Computed values

Task: estimate the r2SCAN result for Hg4S3Se (space group P3m1) (same cell size and shape as Cd4S3Se).
Answer: average nearest-neighbor distance ⟨dNN⟩ 2.560 Å and average distance from the Hg site to its 4 nearest neighbors 2.574 Å

Q: What does PBE give for LaLuO3 (space group C2/m) (under uniaxial strain of +1.5% in the [010] direction, other dimensions fixed)?
A: The average nearest-neighbor distance ⟨dNN⟩ is 2.262 Å, the minimum first-shell coordination distance d_min of Lu is 2.112 Å and the d_max from Lu to its first coordination shell is 2.232 Å.

Q: What does PBE give for LaYNb2O8 (space group C2) (shear strain of +2.25% between the [001] and [010] directions)?
A: The average nearest-neighbor distance ⟨dNN⟩ is 1.969 Å, the minimum first-shell coordination distance d_min of Nb is 1.857 Å and the d_max from Nb to its first coordination shell is 1.913 Å.

Task: estimate the PBE result for CdMgS2 (space group R3m) (under biaxial strain of +1.5% in the (0001) plane, other dimensions fixed).
Answer: average nearest-neighbor distance ⟨dNN⟩ 2.514 Å, minimum first-shell coordination distance d_min of Cd 2.575 Å and d_max from Cd to its first coordination shell 2.586 Å

Q: What does PBEsol give for HfW2TiSi8 (space group Amm2) (same cell size and shape as HfZr2TiSi8)?
A: The average nearest-neighbor distance ⟨dNN⟩ is 2.542 Å and the average distance from the W site to its 10 nearest neighbors is 2.724 Å.

Q: What does r2SCAN give for Mo3AlC2 (space group P6_3/mmc) (under biaxial strain of +2.4% in the (0001) plane, other dimensions fixed)?
A: The average nearest-neighbor distance ⟨dNN⟩ is 2.253 Å, the minimum first-shell coordination distance d_min of Mo is 2.105 Å and the d_max from Mo to its first coordination shell is 2.224 Å.

Task: estimate the PBE result for a two-dimensional (2D) nanosheet of SnSTe (same cell size and shape as MoSTe).
Answer: average nearest-neighbor distance ⟨dNN⟩ 2.816 Å, out-of-plane distance between the outermost atoms 5.709 Å and average distance from the Sn site to its 6 nearest neighbors 2.954 Å

Task: estimate the r2SCAN result for a two-dimensional (2D) nanosheet of HfZrSn2Se8.
Answer: average nearest-neighbor distance ⟨dNN⟩ 2.672 Å, out-of-plane distance between the outermost atoms 3.303 Å, lattice parameter a 3.806 Å, unit cell dimension b 13.28 Å and average distance from the Se site to its 3 nearest neighbors 2.705 Å

Q: What does PBE+D3(BJ) give for WMoSSe3 (space group P3m1) (under biaxial strain of +3% in the (0001) plane, other dimensions fixed)?
A: The average nearest-neighbor distance ⟨dNN⟩ is 2.512 Å, the minimum first-shell coordination distance d_min of Mo is 2.439 Å and the d_max from Mo to its first coordination shell is 2.551 Å.

Task: estimate the PBEsol result for ScV2N2Br (space group P-6m2) (under uniaxial strain of +4.5% in the [1-100] direction, other dimensions fixed).
Answer: average nearest-neighbor distance ⟨dNN⟩ 2.098 Å, minimum first-shell coordination distance d_min of V 1.981 Å and d_max from V to its first coordination shell 2.024 Å

Q: What does PBE give for Mo3IrO8 (space group R-3) (under biaxial strain of -2.4% in the (0001) plane, other dimensions fixed)?
A: The average nearest-neighbor distance ⟨dNN⟩ is 2.000 Å, the minimum first-shell coordination distance d_min of Mo is 1.993 Å and the d_max from Mo to its first coordination shell is 2.021 Å.

Q: What does rev-vdW-DF2 give for MoO3 (space group Cmcm) (+1.2% shear strain between [100] and [001])?
A: The average nearest-neighbor distance ⟨dNN⟩ is 1.802 Å, the minimum first-shell coordination distance d_min of Mo is 1.679 Å and the d_max from Mo to its first coordination shell is 1.679 Å.